DFT results

Formula & Space group & System & Functional & Result \\
\hline
Na$_{2}$BeSiSe$_{4}$ & Pc & - & r2SCAN, without spin-orbit coupling, over all directions & electron effective mass m* 1.61 mₑ \\
manganese mononitride & P4/mmm & - & DFT-r2SCAN & modulus of rigidity 76 GPa; Young's modulus E 189 GPa \\
BaHf8C2N8 & P2/m & - & DFT-r2SCAN & net spin moment 0.00 μB/atom \\
CsKSe2 & Pmc21 & wavelength: 450 & HSE06 with independent particles & ε$_{∞}$ (HSE06-IPA) 4.28 \\